Calculated properties

* diamond cubic Si, divacancy (V2) (VSi–VSi), charge +1, spin 1/2, about C2h symmetry, nucleus: Si with 3 Si at 2.36 to 2.44 Å, 3.7 Å from the atom with the most spin, mean of 4 alike: HSE (remark: the ground state is unsure; not the lowest state that a search found; the isotropic part lacks core polarization) A_iso(²⁹Si) -25.7 MHz, ²⁹Si dipolar hyperfine coupling T (A∥ = a_iso + 2T) 1.29 MHz
* 4H-SiC in P63mc, interstitial H next to interstitial H, 4H polytype, charge -1, spin 1/2, about C1 symmetry, nucleus: Si with 4 C at 1.88 to 1.89 Å, 3.95 Å from the atom with the most spin: DD-PBE0 on HSE06 geometries (remark: this charge is never the stable one; the isotropic part lacks core polarization) A_iso(²⁹Si) -26.7 MHz, ²⁹Si dipolar hyperfine coupling T (A∥ = a_iso + 2T) -3.53 MHz